Computed values

scalar-relativistic r2SCAN predicts that the Sc–Rb pair (neutral atoms, isolated) (lowest electronic state identified) has an energy of the second-lowest electron configuration found relative to the lowest at r = 0.9 Å of 0.06 eV, an energy of the second-lowest electron configuration found relative to the lowest at r = 1 Å of 0.05 eV, an energy of the second-lowest electron configuration found relative to the lowest at r = 1.1 Å of 0.15 eV, an energy of the second-lowest electron configuration found relative to the lowest at r = 1.2 Å of 0.33 eV, an energy of the second-lowest electron configuration found relative to the lowest at r = 1.4 Å of 0.23 eV and an energy of the second-lowest electron configuration found relative to the lowest at r = 1.5 Å of 0.01 eV.

r2SCAN with half a core hole gives an O atom (neighbours Zn at 2.00 Å (which has 3 O), In at 2.09 Å (5 O), Zn at 2.17 Å (5 O), Zn at 2.19 Å (4 O); 2.9 Å from the defect) at an O vacancy (charge 0; the missing O was bonded to 2 In and 2 Zn; nearest metals In at 1.6 Å, Zn at 1.8 Å, Zn at 2.1 Å, In at 2.3 Å and Ga at 3.7 Å) in a-In–Ga–Zn–O with cation ratio In:Ga:Zn = 5:1:6 (spectral broadening 1 eV, measured ZnO peak used as the energy calibration standard) (remark: not checked against measurements; a learned potential made the glass) an O K-edge absorption cross section at the 1st of 4 peaks of 0.77 Mb, an O K-edge XAS peak cross-section (peak 2 of 4) of 1.13 Mb, an O K-edge XAS peak height (absolute cross section, 3rd of 4 peaks) of 0.78 Mb and a σ_peak (O K-edge, peak 4 of 4) of 0.48 Mb.

ωB97M-V/SMD//B3LYP-D4 with no outer waters predicts that [Zr(C₂O₄)(OH)₂(H₂O)₃] in water (pentagonal bipyramidal, singlet, ligand bound by 2 carboxyl O; ligand, in any protonation state: oxalate) has a min. WBI, Zr–O(ligand carboxyl) of 0.45, a largest zirconium–carboxyl oxygen Wiberg bond order of 0.47, a smallest Wiberg bond order among the Zr–OH bonds of 0.82, a highest WBI among the Zr–OH bonds of 0.92, a lowest Zr–OH2 Wiberg bond index of 0.30 and a WBI_max(Zr–OH₂) of 0.31.

PBE0-D3(BJ) predicts that the gas-phase reaction HfCp(NMe2)3 → HfCp(NMe2)2 + NMe2 (remark: not checked against measurements) has a BDE_298 of 357.4 kJ/mol and an entropy of reaction at 298 K and 1 bar of 200 J/(mol K).

B2GP-PLYP-D3(BJ)//ωB97X-D3(BJ) gives the gas-phase electron-impact dissociative ionization e + WCl(OH) → WCl⁺ + OH + 2e (remark: not checked against measurements; a ground state's spin is unsure) a minimum energy thermochemically required for the reaction at 0 K of 13.11 eV.

r2SCAN predicts that a Ga atom (bonded to 4 O; 3.13 Å from the defect) at an O vacancy holding one H (charge -1; as H on metal; the missing O was bonded to 1 In, 1 Ga and 2 Zn; nearest metals Ga at 1.9 Å, Zn at 2.1 Å, In at 2.3 Å, Ga at 2.4 Å and Zn at 2.5 Å) in a-InGaZnO₄ obtained at a quenching rate of 270 K ps⁻¹ (remark: such values missed their lab check; a learned potential made the glass; metals trap two of the electrons, and in HSE06 such forms are almost never as stable as charge +1; the sign means little, as η is near 1) has a ⁷¹Ga QCC (C_Q) of -19.3 MHz and an asymmetry ηQ of the quadrupole coupling tensor of 0.95.

RPBE on rescaled r2SCAN geometries predicts that an additional F atom in a-WSi₂ (one supercell, highest-energy transition state of the easiest percolating path, with Si atoms at 1.69, 2.31 and 2.60 Å, ZPE not included) (remark: not checked against measurements; for H in metallic glasses such barriers are mostly above the measured ones; a learned potential made the glass) has an activation energy for permeation per atom relative to F₂ gas of -0.17 eV and an activation energy for diffusion of 2.04 eV.

r2SCAN+rVV10 predicts that an O atom (bonded to C, and to Si and Ti of the surface) of intact adsorbed acetic acid on clean C54 TiSi₂(001) surface (adsorbate coverage of 0.64 per nm²) (remark: the thin slab distorts; the surface is metastable, as it has a lower form) has a d(O–C) of 1.42 Å, an O(adsorbate)-Si(surface) bond distance of 1.83 Å, an O(adsorbate)-Ti(surface) bond distance of 2.29 Å and a z coordinate relative to the highest non-hydrogen atom of the slab without adsorbate of 1.5 Å.

PBE0-D3(BJ) gives the gas-phase reaction TeH(NEtMe) → TeH + NEtMe a reactant Te-N distance to the leaving group of 2.022 Å, a Σ(Wiberg-Mayer bond orders) to the leaving ligand of 0.92, a relaxed force constant of the breaking bond of 245 N/m, a net Bader charge on the leaving group in the reactant of -0.41 e and an electronic dissociation energy to unrelaxed fragments of 199 kJ/mol.

LDA predicts that wurtzite Al0.67Sc0.33N with La on 8.33% of the cation sites ((0001) film at -2% biaxial strain, one quasi-random Al28Sc16La4N48 cell) (remark: the same calculation in r2SCAN+rVV10 missed its lab check) has an optical dielectric constant normal to the c-axis of 5.97 and an ε∞,∥ of 6.09.

r2SCAN gives a Zn atom (bonded to 4 O; 3.32 Å from the defect) at interstitial H (charge -1; as a hydroxyl; nearest metals Zn at 2.5 Å, Ga at 2.9 Å, In at 2.9 Å, Ga at 2.9 Å and In at 3.0 Å) in amorphous In-Ga-Zn oxide (In:Ga:Zn = 3:1:2) (remark: such values missed their lab check; a learned potential made the glass; it may ionize in a larger cell; metals trap two of the electrons, and in HSE06 such forms are almost never as stable as charge +1) a ⁶⁷Zn quadrupolar coupling constant C_Q of 32.6 MHz and an asymmetry ηQ of the quadrupole coupling tensor of 0.24.

CCSD(T)//ωB97X-D3(BJ) predicts that the CoH₂⁺ (rearranged) + F + 2e⁻ channel in the electron ionization of gas-phase CoH₂F (remark: not checked against measurements; some of this molecule's thresholds have a large triples correction; a ground state's spin is unsure; a species has a lower, rearranged form) has a minimum energy thermochemically required for the reaction at 0 K of 11.06 eV.

r2SCAN gives carbon at the oxygen position (C_O) in B-tantala (Wyckoff position 8f, coordinated by 2 Ta at 1.92 Å on average) (remark: this charge state isn't settled) a distance between C and its nearest neighbor Ta in the -2 charge state of 1.87 Å and a displacement of C from the lattice site in charge state -2 of 0.36 Å.

harmonic transition-state theory on rev-vdW-DF2 predicts that CCCCC* → CCC* + C2* on Al/Ir-terminated IrAl(110) (remark: this method missed its lab check on barriers) has a base-10 logarithm of the forward reaction rate constant in s⁻¹ at 200 °C of -0.5, a base-10 logarithm of the forward reaction rate constant in s⁻¹ at 300 °C of 1.7, a base-10 logarithm of the forward reaction rate constant in s⁻¹ at 400 °C of 3.2 and a log10(k_rev/s⁻¹) at 300 °C, per site at unit coverages of 1.6.

r2SCAN ΔSCF on r2SCAN+rVV10 geometries gives a C atom (in CH3; bonded to 3 H, and to Si of the surface) of reacted InMe3 (split into C2H6In (on O) and CH3 (on Si)) on amorphous SiO₂ surface at a coverage of 4.1 Si-CH₃ groups per nm² (adsorbate coverage of 0.69 per nm²) (remark: not checked against measurements; one small patch, and a learned potential made the glass; other products may be lower) a ΔBE(C 1s) vs. C bonded to 3 H and In in InMe3(g) of 0.38 eV, an initial-state part of the C 1s shift (relative to C bonded to 3 H and In in gaseous InMe3) of 0.51 eV and a final-state (screening) part of the C 1s shift (relative to C bonded to 3 H and In in gaseous InMe3) of -0.13 eV.

r2SCAN+rVV10 predicts that rutile TiO₂ with 1 Pb_Ti and 1 V_O per 12-f.u. cell (zero-stress geometry in Pm, lowest-energy atomic arrangement found, directions of the perfect rutile cell, taking a ≤ b) (remark: this method missed its lab check; the rutile cell is partly reconstructed; the rutile cell can't hold a distortion that may lower it; the cell is polar, so this may be a frozen ferroelectric's response; undoped rutile TiO2 comes out much too soft) has a frequency of the a-polarised soft phonon of 163 cm^-1, a wavenumber of the soft transverse optical phonon polarised along b of 163 cm^-1, a soft-mode frequency along the c axis of 71 cm^-1, a Δε_soft/ε_ion along a of 0.28, a soft-mode share of the b-axis lattice permittivity of 0.28 and a Δε_soft/ε_ion along c of 0.35.